r2SCAN+rVV10 predicts that a surface Ru atom (bonded to 9 Ru, and to Cl of the adsorbate; level with the adsorbate-free surface's top heavy atom; one of 3 alike) beside reacted AlMe2Cl (split into CH3Al (on Ru), CH3 (on Ru) and Cl (on Ru)) on bare Ru(0001) (coverage 0.99 per nm²) (remark: other products may be lower) has a lower end of the Ru–Ru bond-length range of 2.58 Å, a max. Ru-Ru bond distance of 2.73 Å and a Ru–Cl bond length to the adsorbate of 2.49 Å.